Simulation summary

DFT-r2SCAN predicts that Rb2TeS [Pnma] has a shear modulus of 10 GPa and an E-modulus of 24 GPa.